[r2SCAN ΔSCF on r2SCAN+rVV10 geometries] bare Pt(111), C atom (in CH3; bonded to 3 H, and to Pt of the surface) of the adsorbed product of the step AlMe2(OiPr) → AlMe(OiPr)* + Me*, coverage 0.94 per nm² (remark: not checked against measurements; the program warned about the relaxation's electronic state; the product may have lower forms): C 1s CLS (reference: C bonded to 3 H and Al in gas-phase Al(CH3)2(OiPr), work function φ of the adsorbate-free surface added) = -0.92 eV, initial-state part of the C 1s shift (relative to C bonded to 3 H and Al in gaseous AlMe2(OiPr), after adding the adsorbate-free surface's work function) = 2.11 eV, final-state (screening) part of the C 1s shift (relative to C bonded to 3 H and Al in gaseous AlMe2(OiPr), after adding the adsorbate-free surface's work function) = -3.03 eV
[RPBE on rescaled rev-vdW-DF2 geometries] interstitial Cl in the subsurface of Si-terminated Mo3Si(110), 1.5 Cl atoms/nm², most stable site 2.15 to 4.3 Å deep (remark: the same calculation in rev-vdW-DF2 missed its lab check on pure metals): energy of absorption per Cl atom from HCl gas, releasing ½ H2 gas (negative for exothermic uptake) = 7.77 eV, energy relative to adsorbed Cl = 8.38 eV
[r2SCAN+rVV10] atomic N adsorbed on Si(111), with one F on each top Si atom, coverage 0.87 per nm² (remark: an idealized termination): shortest bond from adsorbate N to surface Si = 1.74 angstrom
[rev-vdW-DF2] β-phase Si3N4 (0001) surface with areal densities of 6.0 NH2/nm² and 6.0 NH/nm², band of the scissor of NH2 bonded to Hf (mixed with the scissor of NH2 bonded to Hf and Si; scissor of NH2 bonded to Si; 2 modes per cell) at the reacting site before the step N-HfCl(NH2)2* + NH3 → N-Hf(NH2)3* + HCl (earlier: HfCl4 binds at N-H and loses Cl as HCl, then NH3 replaces the grafted group's Cl with NH2, releasing HCl (twice)), 1.5 nm² cell (remark: not checked against measurements): IR band intensity per simulation cell (electric field along the surface normal) = 34 km/mol